Simulation summary

| Crystal | Space group | System | Theory | Remark | Result | experiment |
|---|---|---|---|---|---|---|
| TiOBr (titanium oxybromide) | Pmmn, No. 59 | isolated sheet, 1 layer thick | r²SCAN+rVV10 | doubtful: it includes the strain energy of another functional's geometry | formation energy per atom -2.46 eV per atom | - |
| BaTaS3 | P63/mmc, No. 194 | neutral V_Ta, 30-atom host supercell | GGA-PBEsol | doubtful | N(E) within ~0.4 eV of E_F 0.107 states/eV per atom | - |
| HgSe | - | (110) film, about 9 Å thick, with S for the outermost Se | HSE | - | electron affinity (EA) 4.68 eV | - |
| Sn2S3Se | P3m1, No. 156 | with +1% equibiaxial strain applied parallel to (0001) | HSE | - | computed max. energy gap near E_F 1.413 eV; computed ε(lowest unoccupied) − ε(highest occupied) 1.413 eV | - |
| TaNbC2 | P-6m2, No. 187 | - | GGA-PBEsol | - | average volume per atom 12.9 Å³ per atom | - |
| Cd | - | (111) film, about 13 Å thick, with Sn for the outermost Cd | GGA-PBEsol | doubtful | N(E) within ~0.2 eV of E_F 0.442 states/eV per atom | - |
| TaMoS2Se2 | P3m1, No. 156 | Cl_S (next to 3 Mo), biaxial ε_∥ = -1.5% on (0001), 12.5% Cl | PBE+D3(BJ) | - | lattice parameter a 3.241 Å; unit cell dimension c 12.24 Å; average of the 3 shortest interatomic distances from the doping site 2.470 Å; change in average atomic volume -1.333 % | - |
| BaSrTiVO6 | Pmmm, No. 47 | - | WC | - | average volume per atom 11.9 Å³ per atom | - |
| (11-20) InAlNSb surface | R3m, No. 160 | slab thickness = 3.9 Å | GGA-PBE | - | surface energy per unit area 0.21 J/m² | - |
| Zn4Sn2SiGeN8 | P1 | - | HSE06@PBE | - | computed E_gap 2.56 eV | - |
| wurtzite AlP | P63mc | As substituting for P, 1 in 18 | HSE06@PBE | - | computed max. energy gap near E_F 2.773 eV; computed ε(lowest unoccupied) − ε(highest occupied) 2.773 eV | undoped AlP (F-43m): band gap 2.45 eV (300 K) |
| (0001) beta-germanium nitride surface | - | slab thickness = 4.6 Å | DFT-LDA | - | electron affinity (EA) 5.87 eV | - |
| thenardite (sodium sulfate) | Fddd, No. 70 | (001) surface, slab thickness = 15.4 Å | WC | - | IP 6.84 eV | - |
| (11-20) HgCd2S2Se surface | P3m1, No. 156 | slab thickness = 8.4 Å | PBE+D4 | - | electron affinity (EA) 4.43 eV | - |
| NbW3S7Se | P3m1, No. 156 | neutral Se_S (site 2 of 7), 36-atom host supercell | GFN1-xTB (tight binding) | - | N(E) within ~0.4 eV of E_F 0.277 states/eV per atom | - |
| WGeSi | Cm, No. 8 | - | PET-OMat-S (machine-learned potential) | - | lowest ω_opt(Γ) (< 0 if imaginary) 133.6 cm^-1 | - |